DFT results

[r2SCAN+D3(BJ)] InAg3O2 in Cmme, at 6 GPa: DOS near E_F (about ±0.4 eV) = 0.166 states/eV per atom
[DFT (PBE)] ordered WSn0.2Si1.8 in Fmm2, #42: DOS near E_F (about ±0.4 eV) = 0.152 states/eV per atom
[DFT (r2SCAN)] MnP-type IrSi in Pnma: DOS near E_F (about ±0.4 eV) = 0.343 states/eV per atom
[rSCAN] TaNbC2 in P-6, on the lattice of TaNbN2: DOS near E_F (about ±0.4 eV) = 0.532 states/eV per atom